Calculated properties

| formula | symmetry | method | calculated band gap [eV] |
|---|---|---|---|
| CuMnS₂Tl | I4̄m2 | DFT-r2SCAN | 1.37 |